DFT results

formula, symmetry, case, method, result
barium mercury oxide BaHgO2, "R-3m, rhombohedral", -, r²SCAN+rVV10, theoretical density 6.56 g/cc; ΔE vs. competing phases -130 meV per atom; atomisation energy per atom 3.94 eV per atom
VAuAl, P63/mmc, no spin, DFT (r2SCAN), theoretical density 10.07 g/cc; atomisation energy per atom 4.11 eV per atom; DOS at the Fermi level 1.17 per eV per atom
Co2AsO4Cl, "P21/m, monoclinic", -, DFT-PBE, theoretical density 4.26 g/cc; ΔE vs. competing phases 117 meV per atom; atomisation energy per atom 4.28 eV per atom
cesium gallium tin oxide Cs2Ga2Sn3O10, "C2/m, monoclinic", -, DFT (r2SCAN), theoretical density 6.52 g/cc; atomisation energy per atom 4.55 eV per atom
Ac2HAsO2, Imm2, -, DFT (r2SCAN), theoretical density 7.77 g/cc; ΔE vs. competing phases -21 meV per atom; atomisation energy per atom 5.44 eV per atom
CaEu4N3, R3m, -, DFT (r2SCAN), theoretical density 6.35 g/cc; ΔE vs. competing phases -10 meV per atom; atomisation energy per atom 4.15 eV per atom; DOS at the Fermi level 0.90 per eV per atom
gadolinium scandium titanium boride GdScTiB6, "P6mm, hexagonal", -, DFT (r2SCAN), theoretical density 5.68 g/cc; atomisation energy per atom 6.37 eV per atom; DOS at the Fermi level 0.28 per eV per atom
potassium thallium scandium fluoride KTl2ScF6, "I4/m, tetragonal", -, DFT (r2SCAN), theoretical density 5.60 g/cc; ΔE vs. competing phases -3 meV per atom; atomisation energy per atom 4.54 eV per atom